Computed values

Task: estimate the MACE-MPA-0 (machine-learned potential) result for AgScSe2 (I41/amd, No. 141) (uniaxially strained by +2% along [110], zero transverse strain).
Answer: elastic strain energy 2.614 meV/atom and stress along the uniaxial loading direction (positive for tension) 1.810 GPa

Q: What does SevenNet-l3i5 (machine-learned potential) give for ZB indium monoarsenide (+3% (110) biaxial strain, out-of-plane dimension fixed)?
A: The elastic strain energy is 17.72 meV/atom and the mean biaxial stress (tension positive) is 2.991 GPa.